We ran PET-MAD-S 1.6 (machine-learned potential) on KLi2AsS4 [I-42m] and found that its incompressibility is 30 GPa.
When MnNiP4 [P2/m] is calculated with SevenNet-l3i5 (machine-learned potential), the incompressibility is 138 GPa.
We ran GGA-PBEsol on CuInAg [P21/m] and found that its incompressibility is 103 GPa.
We ran GGA-PBEsol on MgZn4Te2Se3 [Cm] and found that its incompressibility is 54 GPa.
When Sr2AlNbO6 [I4/m] is calculated with r2SCAN meta-GGA (remark: doubtful), the incompressibility is 185 GPa.
When LiZn2InSe4 [I-42m] is calculated with GGA-PBEsol, the incompressibility is 48 GPa.
When FrLiZnTeSe [C2221] is calculated with GGA-PBEsol, the incompressibility is 25 GPa.
When BeCd2Zn5S8 [R3m] is calculated with MACE-MPA-0 (machine-learned potential), the incompressibility is 66 GPa.
We ran GGA-PBEsol on Cs2RbTlF4 [P2/m] and found that its incompressibility is 29 GPa.
When ZnY2GeO6 [R-3] is calculated with PET-OMat-S (machine-learned potential), the incompressibility is 124 GPa.
We ran PET-MAD-S 1.6 (machine-learned potential) on Sr4Rh4PbSi3 [I4mm] (remark: doubtful: it relaxed to a cell whose proportions differ from the given one's by over 8%) and found that its incompressibility is 45 GPa.
We ran PET-OMat-S (machine-learned potential) on LaPdZn2Si [Imm2] and found that its incompressibility is 88 GPa.
We ran GGA-PBEsol on GaSc4N5 [Imm2] and found that its incompressibility is 153 GPa.
We ran SevenNet-l3i5 (machine-learned potential) on Lu2NiZn [Amm2] and found that its incompressibility is 67 GPa.
When Zr5Ru3 [P4/mmm] is calculated with GGA-PBEsol, the incompressibility is 161 GPa.
We ran GGA-PBEsol on MgZn4Al2 [C2/m] and found that its incompressibility is 74 GPa.